Simulation summary

gas-phase dissociative ionization e⁻ + AlMe2(dmae) → AlMe(dmae) + CH3⁺ + 2 e⁻, dmae: 2-dimethylaminoethoxo by r2SCAN-D4//ωB97X-D3(BJ) (remark: not checked against measurements) => thermochemical threshold energy at 0 K 13.56 eV
gas-phase electron-impact dissociative ionization e + RuOI → RuO⁺ + I + 2e by PBE0-D3(BJ)//ωB97X-D3(BJ) (remark: not checked against measurements; includes a large, rough spin-orbit shift; a ground state's spin is unsure) => thermochemical threshold energy at 0 K 11.36 eV
the gas-phase dissociative electron attachment e⁻ + SiF(NMe2)2 → SiF(NMe2) + NMe2⁻ by B2GP-PLYP-D3(BJ)//ωB97X-D3(BJ) (remark: not checked against measurements) => thermochemical threshold energy at 0 K 1.45 eV
gas-phase electron-impact dissociative ionization e + AsCl2(SH) → AsCl(SH)⁺ + Cl + 2e by B2GP-PLYP-D3(BJ)//ωB97X-D3(BJ) (remark: not checked against measurements) => thermochemical threshold energy at 0 K 11.01 eV